Simulation summary

- stannite Cu2ZnSiTe4 (I-42m): r²SCAN+rVV10 volume per atom 26.2 Å^3/atom
- (112)-oriented orthorhombic Hg3Sn3Th2 surface (Pmmm): DFT-r2SCAN work function φ 3.90 eV
- (001)-oriented orthorhombic In2MgSc5 surface (Amm2): DFT-r2SCAN surface formation energy 1.14 J/m2
- SnWO4 (Pnna), (010) surface: DFT-r2SCAN (remark: may be polar) surface formation energy 1.81 J/m2
- orthorhombic GeLaSb (Cmcm): DFT-r2SCAN intermediate principal plasma energy normalized to the largest 0.84, solar absorptivity of a planar surface 44 %, visible light transmittance of a film 10 nm thick 32 %, Q_LSP (−ε′/ε″) at 633 nm 0.00, reflectance at 633 nm 48 %, 633 nm reflectivity contrast between light polarizations 13 points
- monoclinic O8Si3Sr2 (P21/c): r²SCAN0 computed energy band gap 7.43 eV
- (111)-oriented double perovskite Ba2LiO6Re surface: r²SCAN+rVV10 IP 4.81 eV
- tetragonal As2Ba5O2 (P4/mmm): DFT-r2SCAN ΔEf -1.95 eV/atom
- TbNiGa4 (Cmcm): DFT-r2SCAN shear elastic modulus 54 GPa, Young's modulus of elasticity 136 GPa
- Cu2CdSiS4 (Pmn21), temperature: 300, bands: hse06, carriers: holes, doping: 19: perturbation theory (r²SCAN) electronic relative permittivity εel provided to AMSET 6.7
- orthorhombic BeGaNO (Pca21): DFT-HSE06 volume per atom 9.1 Å^3/atom
- Cs2MgInBr6 (Fm-3m): r²SCAN+rVV10 current spin polarization P (majority minus minority) 0.00 %, rms electron velocity at the Fermi level 4.17 10⁵ m/s, smallest principal plasma frequency 1.78 eV, resistivity–mean free path product 66.5 10⁻¹⁶ Ω m², resistivity times electron mean free path along the axis where the product is smallest 66.5 10⁻¹⁶ Ω m², resistivity × electron MFP, worst axis 66.5 10⁻¹⁶ Ω m²